Within r2SCAN, La$_2$ScFeO$_6$ [R$\bar{3}$] (remark: doubtful) is found to have an electron band mass of 1.96 mₑ. Within PBE, K$_6$ZnSe$_4$ [P6$_3$mc] (+0.75% biaxial strain in the (0001) plane) is found to have an electron band mass of 0.28 mₑ. Within LDA, YSc$_2$Al$_2$N$_5$ [Imm2] is found to have an electron band mass of 0.28 mₑ. Within PBE+D3, Ga4Al4P7As [P3m1] (+1% uniaxial strain along [0001]) is found to have an electron band mass of 0.31 mₑ.